Simulation summary

Q: What does HSE06 give for SrMgBr2 (R-3m)?
A: The CBM effective mass is 0.33 mₑ.

Q: What does r2SCAN give for Al7PSb6 (I-4m2)?
A: The CBM effective mass is 0.28 mₑ.